First-principles data

transition-state theory on rev-vdW-DF2//r2SCAN+rVV10 gives the etch step (*Ge)2SiCl2 + Cl2(g) → (*Ge)SiCl3 + *GeCl (Cl2 breaking the Si-Ge back bond; once the site has reacted with 1 Cl2) on chlorine-passivated Si0.5Ge0.5(100)-2×1 surface with a single Cl bonded to every dimer atom (Si site, starting coordination 2 Cl (2.03, 2.09 Å) + 2 Ge (2.37, 2.43 Å), rupture of the 2.43 Å bond, lateral cell area 1.22 nm²) (remark: r2SCAN+rVV10 missed its lab check on barriers; a lower path may exist; includes the strain of a crowded layer; one random arrangement of the alloy) a common logarithm of the rate in s⁻¹ per empty site for crossing the barrier from the gas at 1 Torr and 25 °C of -1.6, a common logarithm of the rate in s⁻¹ per empty site for crossing the barrier from the gas at 1 Torr and 250 °C of 0.0, a common logarithm of the rate in s⁻¹ per empty site for crossing the barrier from the gas at 1 Torr and 600 °C of 1.0, a log10 of the rate constant in s⁻¹ for reaction from the adsorbed state at 25 °C of 4.9 and a log10 of the rate constant in s⁻¹ for reaction from the adsorbed state at 250 °C of 7.9.
transition-state theory on ωB97M-V//r2SCAN+rVV10 gives the reaction GeH3Cl(g) → GeH3* + Cl* (dissociative adsorption) at neighbouring atoms of two dimers in one row (bare Si and bare Si) on otherwise hydrogen-terminated Si(001) 2x1 surface (surface cell area 2.36 nm²) (remark: r2SCAN+rVV10 missed its lab check on barriers) a lg(r/s⁻¹) per free surface site, gas → TS, 1 Torr, 800 °C of 4.4, a lg(r/s⁻¹) per free surface site, gas → TS, 1 Torr, 1000 °C of 4.1, a log10 of the rate constant in s⁻¹ from the adsorbed state at 400 °C of 10.8, a log10 of the rate constant in s⁻¹ from the adsorbed state at 600 °C of 11.2, a log10 of the rate constant in s⁻¹ from the adsorbed state at 800 °C of 11.4 and a log10 of the rate constant in s⁻¹ from the adsorbed state at 1000 °C of 11.6.
transition-state theory on HSE06-D3(BJ)//r2SCAN+rVV10 gives the etch step (*Ge)SiCl3 + HCl(g) → *GeH + SiCl4(g) (HCl breaking the last Si-Ge back bond) on Ge(111) with a single hydrogen atom chemisorbed on each first-layer germanium atom (1.25 nm² supercell) (remark: r2SCAN+rVV10 missed its lab check on barriers) a common logarithm of the rate in s⁻¹ per empty site for crossing the barrier from the gas at 1 Torr and 25 °C of -28.3, a common logarithm of the rate in s⁻¹ per empty site for crossing the barrier from the gas at 1 Torr and 250 °C of -15.0, a common logarithm of the rate in s⁻¹ per empty site for crossing the barrier from the gas at 1 Torr and 600 °C of -7.8, a log10 of the rate constant in s⁻¹ for reaction from the adsorbed state at 25 °C of -23.6 and a log10 of the rate constant in s⁻¹ for reaction from the adsorbed state at 250 °C of -8.9.
transition-state theory on HSE06-D3(BJ)//r2SCAN+rVV10 with a CCSD(T) cluster correction gives the reaction Ge-O-H* + InMe3 → Ge-O-InMe2* + CH4 (next cycle's ligand exchange; following O-H* + GeCl4 → O-GeCl3* + HCl and then O-GeCl3* + H2O → O-GeCl2(OH)* + HCl and then O-GeCl2(OH)* + H2O → O-GeCl(OH)2* + HCl and then O-GeCl(OH)2* + H2O → O-Ge(OH)3* + HCl; the grafted Ge is bonded to one O of the surface) on hydroxylated α-cristobalite SiO2(101) (single silanols, 4.9 OH/nm²) (1.63 nm² surface cell) (remark: r2SCAN+rVV10 missed its lab check on barriers) a log_10 r for barrier crossing from the gas phase (r in s⁻¹ per unoccupied site, p = 1 Torr, T = 100 °C) of 2.3, a log_10 r for barrier crossing from the gas phase (r in s⁻¹ per unoccupied site, p = 1 Torr, T = 200 °C) of 1.9, a log_10 r for barrier crossing from the gas phase (r in s⁻¹ per unoccupied site, p = 1 Torr, T = 300 °C) of 1.7, a log_10 r for barrier crossing from the gas phase (r in s⁻¹ per unoccupied site, p = 1 Torr, T = 400 °C) of 1.5, a log10 of the rate constant (s⁻¹) for reaction from the adsorbed state at 100 °C of 2.7 and a log10 of the rate constant (s⁻¹) for reaction from the adsorbed state at 200 °C of 4.8.